DFT results

## tetragonal TiAgGa2 [I-4m2]
DFT-PBEsol results
E_f: -0.21 eV per atom